When C out-diffusion at the Ru(10$\bar{1}$1) surface (1.5 C atoms/nm², from its most stable site up to 2.15 Å deep to that on the surface) is calculated with rev-vdW-DF2 (remark: this method missed its lab check), the overall activation barrier E$_a$ (not ZPE-corrected) is 0.04 eV, the zero-point energy correction to the barrier is -0.02 eV and the attempt frequency ν$_0$ (T = 300 °C) is 7.5e+12 s⁻¹.

We ran r2SCAN+rVV10 on the etch step (*Ge)2(*SiH)Ge• + Cl2(g) → (*Ge)2(*SiH)GeCl + Cl(g) (the dangling bond taking Cl from Cl2) on Si$_{0.5}$Ge$_{0.5}$(100)-2×1 with one H saturating the dangling bond of each dimer atom (1.22 nm² cell) (remark: this method missed its lab check on barriers; no saddle was found; one random arrangement of the alloy; other bonds change too; semilocal DFT tends to lower or remove radicals' barriers; the barrier from the intact adsorbed state is unknown) and found that its overall activation energy (maximum energy rise from any state to any later state, desorption included) is 1.66 eV.

We ran RPBE//r2SCAN+rVV10 on the reaction O-H* + ZrCp(NMe2)3 → O-Zr(C5H5)(NMe2)2* + HNMe2 (first ligand exchange) on Ge(100)-(2×1), with one OH and one H on each dimer, and every OH on the same side of the row (1.28 nm² cell) (remark: r2SCAN+rVV10 missed its lab check on barriers; no saddle was found; the barrier from the intact adsorbed state is unknown) and found that its overall activation energy, largest rise from any state to a later one, with desorption included is 0.00 eV.

We ran BEEF-vdW on rescaled rev-vdW-DF2 geometries on inward diffusion of H at the Al/Ru-terminated RuAl(110) surface (the most weakly bound atom of an adsorbed layer of 10.5 H atoms/nm² (8 per cell), with the others left on the surface, from its most stable site up to 2.15 Å deep to that 2.15 to 4.3 Å deep) (remark: not checked against measurements) and found that its overall activation barrier E$_a$ (not ZPE-corrected) is 0.12 eV.

When inward hopping of O at the Ti (0001) facet (1.9 O atoms/nm², from its most stable site up to 2.15 Å deep to that 2.15 to 4.3 Å deep) is calculated with RPBE on rescaled rev-vdW-DF2 geometries (remark: the same calculation in rev-vdW-DF2 missed its lab check; magnetic, but relaxed without spin; a lower route may have been missed), the overall activation barrier E$_a$ (not ZPE-corrected) is 1.46 eV.

We ran RPBE on rescaled rev-vdW-DF2 geometries on O diffusion toward the bulk at the Si/Ti-terminated (131) face of TiSi$_2$ in the C54 phase (axes a < b < c, the most weakly bound atom of an adsorbed layer of 5.4 O atoms/nm² (4 per cell), with the others left on the surface, from its most stable site up to 2.15 Å deep to that 2.15 to 4.3 Å deep) (remark: not checked against measurements; metastable, as a structure with another adatom moved lies lower) and found that its overall activation barrier E$_a$ (not ZPE-corrected) is 0.94 eV.

When the ligand transfer F* + SOCl2 → Cl* + SOFCl, which hands Cl to a top Ga atom (originally bonded to 5 F) on GaF3(01-12) at its fivefold site (2.01 nm² cell) is calculated with rev-vdW-DF2//r2SCAN+rVV10 (remark: r2SCAN+rVV10 missed its lab check on barriers; a more strongly bound state lies off this path; the barrier may be largely the molecule's release from another site; the ligand ends on another atom), the overall energy barrier, desorption included (largest energy rise from any state to any later state) is 0.88 eV.

We ran HSE06-D3(BJ)//r2SCAN+rVV10 on the reaction O-H* + (O)2Zr(C5H5)(NMe2)* → (O)3Zr(C5H5)* + HNMe2 (later ligand exchange; following O-H* + ZrCp(NMe2)3 → O-Zr(C5H5)(NMe2)2* + HNMe2 and then O-H* + O-Zr(C5H5)(NMe2)2* → (O)2Zr(C5H5)(NMe2)* + HNMe2; the grafted Zr is bonded to three O of the surface) on monoclinic HfO$_2$(001) bearing 7.6 bridging OH per nm² (hydroxylated) (1.06 nm² cell) (remark: r2SCAN+rVV10 missed its lab check on barriers; a higher saddle may lie on the way; the path ends above the lowest product, and the step's own rise may be far lower) and found that its overall activation energy (maximum energy increase from any state to any later state, including desorption) is 1.85 eV.

When the ligand transfer Cl* + Hacac → acac* + HCl, which hands acac to a top Zn atom (originally bonded to 4 Cl) on δ-ZnCl2(100) (1.82 nm² cell) is calculated with HSE06-D3(BJ)//r2SCAN+rVV10 (remark: r2SCAN+rVV10 missed its lab check on barriers; a lower path may exist; the product has a lower form), the overall energy barrier, desorption included (largest energy rise from any state to any later state) is 1.62 eV.

We ran RPBE on rescaled rev-vdW-DF2 geometries on N penetration into Al-terminated θ-CuAl$_2$(001) (the most weakly bound atom of an adsorbed layer of 5.5 N atoms/nm² (4 per cell), with the others left on the surface, from its most stable site up to 2.15 Å deep to that 2.15 to 5 Å deep) (remark: not checked against measurements; a whole plane shifted sideways, so it may depend on the slab's size) and found that its overall activation barrier E$_a$ (not ZPE-corrected) is 0.92 eV.

We ran HSE06-D3(BJ)//r2SCAN+rVV10 on the reaction O-AlMeCl* + OH → O-AlCl(CH2)* + H2O (hydrogen abstraction by a radical; following O-H* + AlMe2Cl → O-AlMeCl* + CH4; the grafted Al is bonded to one O and one OH of the surface) on α-cristobalite SiO2(101) with 4.9 single silanols per nm² (1.63 nm² cell) (remark: not checked against measurements; no saddle was found) and found that its overall activation energy (maximum energy increase from any state to any later state, including desorption) is 0.37 eV.

When the ligand transfer F* + Si(CH3)3(NMe2) → NMe2* + SiF(CH3)3, which hands NMe2 to a top Al atom (originally bonded to 5 F) on α-AlF$_3$(01$\bar{1}$2) at the pentacoordinated surface site (1.92 nm² cell) is calculated with RPBE//r2SCAN+rVV10 (remark: r2SCAN+rVV10 missed its lab check on barriers; the product has a lower form), the overall energy barrier, desorption included (largest energy rise from any state to any later state) is 1.85 eV.

We ran HSE06-D3(BJ)//r2SCAN+rVV10 on the ligand transfer F* + B(CH3)3 → CH3* + BF(CH3)2, which hands CH3 to a top Al atom (originally bonded to 3 O and 3 F) on F-terminated α-Al$_2$O$_3$(0001) (15.3 F/nm²) (1.37 nm² cell) (remark: r2SCAN+rVV10 missed its lab check on barriers; a surface atom is also pulled from its site; the product has a lower form) and found that its overall energy barrier, desorption included (largest energy rise from any state to any later state) is 2.95 eV.

We ran RPBE on rescaled rev-vdW-DF2 geometries on H out-diffusion at Si-terminated Mo$_3$Si(110) (the most weakly bound atom of an adsorbed layer of 10.3 H atoms/nm² (7 per cell), with the others left on the surface, from its most stable site up to 2.15 Å deep to that on the surface) (remark: not checked against measurements; a lower route may have been missed) and found that its overall activation barrier E$_a$ (not ZPE-corrected) is 0.39 eV.

When the etch step (*Si)(*SiH)2SiH + Br(g) → (*Si)(*SiH)2Si• + HBr(g) (Br• taking H) on H-terminated Si(110) (one H per surface Si atom) (1.25 nm² cell) is calculated with rev-vdW-DF2//r2SCAN+rVV10 (remark: r2SCAN+rVV10 missed its lab check on barriers; no saddle was found; semilocal DFT tends to lower or remove radicals' barriers), the overall activation energy (maximum energy rise from any state to any later state, desorption included) is 0.36 eV.

When the reaction O-H* + O-Sn(NMe2)3* → (O)2Sn(NMe2)2* + HNMe2 (later ligand exchange; following O-H* + Sn(NMe2)4 → O-Sn(NMe2)3* + HNMe2; the grafted Sn is bonded to two O of the surface) on amorphous InGaZnO4 with 6.9 OH per nm² (1.16 nm² cell) is calculated with r2SCAN+rVV10 (remark: this method missed its lab check on barriers; one patch of a glass that a learned potential made; other bonds change too; the path ends above the lowest product, and the step's own rise may be far lower), the overall activation energy, largest rise from any state to a later one, with desorption included is 2.60 eV.

When the reaction O-H* + Zr(NEtMe)4 → O-Zr(NEtMe)3* + HNEtMe (first ligand exchange) on OH-covered a-Ta$_2$O$_5$ with 4.7 OH nm⁻² (1.27 nm² cell) is calculated with RPBE//r2SCAN+rVV10 (remark: r2SCAN+rVV10 missed its lab check on barriers; no saddle was found; one patch of a glass that a learned potential made; the path ends above the lowest product, and the step's own rise may be far lower), the overall activation energy, largest rise from any state to a later one, with desorption included is 0.00 eV.

We ran rev-vdW-DF2 on penetration of atomic fluorine into the silicon-terminated (011) surface of IrSi (axes b < a < c, 1.3 F atoms/nm², from its most stable site up to 2.15 Å deep to that 2.15 to 4.3 Å deep) (remark: not checked against measurements; a host atom moved far off its site; a whole plane shifted sideways, so it may depend on the slab's size) and found that its overall activation barrier E$_a$ (not ZPE-corrected) is 0.94 eV, its zero-point energy correction to the barrier is 0 eV and its attempt frequency ν$_0$ (T = 300 °C) is 2.9e+12 s⁻¹.

We ran RPBE on rescaled rev-vdW-DF2 geometries on penetration of atomic nitrogen into the silicon-terminated (021) surface of ZrSi$_2$ (axes c < a < b, the most weakly bound atom of an adsorbed layer of 9.8 N atoms/nm² (6 per cell), with the others left on the surface, from its most stable site on the surface to that up to 2.58 Å deep) (remark: not checked against measurements; the layer reconstructs the surface, and other reconstructions may be lower) and found that its overall activation barrier E$_a$ (not ZPE-corrected) is 0.51 eV.

We ran BEEF-vdW on rescaled rev-vdW-DF2 geometries on H out-diffusion at the Si-terminated hex-MoSi$_2$(10$\bar{1}$1) surface (the most weakly bound atom of an adsorbed layer of 9.8 H atoms/nm² (7 per cell), with the others left on the surface, from its most stable site up to 2.15 Å deep to that on the surface) (remark: not checked against measurements) and found that its overall activation barrier E$_a$ (not ZPE-corrected) is 0.12 eV.

When inward diffusion of F at the Si/Ti-terminated TiSi(210) surface (axes b < c < a, the most weakly bound atom of an adsorbed layer of 5.1 F atoms/nm² (5 per cell), with the others left on the surface, from its most stable site on the surface to that up to 2.15 Å deep) is calculated with r2SCAN+rVV10 on rescaled rev-vdW-DF2 geometries (remark: not checked against measurements), the overall activation barrier E$_a$ (not ZPE-corrected) is 2.18 eV.

We ran r2SCAN+rVV10 on rescaled rev-vdW-DF2 geometries on outward diffusion of H at the Mo(100) surface (1.3 H atoms/nm², from its most stable site 2.15 to 4.3 Å deep to that up to 2.15 Å deep) (remark: the same calculation in rev-vdW-DF2 missed its lab check) and found that its overall activation barrier E$_a$ (not ZPE-corrected) is 0.40 eV.

We ran HSE06-D3(BJ)//r2SCAN+rVV10 on the reaction OH* + AcOH → OAc* + H2O (surface group's replacement) on hydroxylated hexagonal La2O3(0001), with 10.0 OH per nm² (1.20 nm² cell) (remark: not checked against measurements; no saddle was found; the product isn't quite the equation's) and found that its overall activation energy, largest rise from any state to a later one, with desorption included is 0.42 eV.

We ran RPBE//r2SCAN+rVV10 on the reaction N-H* + CoCp(CO)2 → N-Co(CO)2* + CpH (first ligand exchange) on β-phase Si$_3$N$_4$(0001) with surface group densities of 6.0 nm⁻² (NH$_2$) and 6.0 nm⁻² (NH) (1.50 nm² cell) (remark: r2SCAN+rVV10 missed its lab check on barriers; the path ends above the lowest product, and the step's own rise may be far lower) and found that its overall activation energy, largest rise from any state to a later one, with desorption included is 2.83 eV.

We ran rev-vdW-DF2//r2SCAN+rVV10 on the etch step *Zr + *OH + HF(g) + NH3(g) → *Zr-F + H2O(g) + NH3(g) (HF turning OH into H2O, with NH3 as the proton's relay) on hydroxylated monoclinic ZrO$_2$(001) slab with 7.5 bridging OH per square nanometre (1.07 nm² cell) (remark: not checked against measurements; a better way to the gas may need less; a higher saddle may lie on the way; a lower path may exist; the saddle covers only a later part of the step) and found that its overall activation energy (maximum energy rise from any state to any later state, desorption included) is 2.10 eV.

When inward diffusion of H at the Si-terminated MnP-type RhSi(011) surface (axes b < a < c, the most weakly bound atom of an adsorbed layer of 10.1 H atoms/nm² (8 per cell), with the others left on the surface, from its most stable site up to 2.15 Å deep to that 2.15 to 4.3 Å deep) is calculated with RPBE on rescaled rev-vdW-DF2 geometries (remark: not checked against measurements), the overall activation barrier E$_a$ (not ZPE-corrected) is 0.53 eV.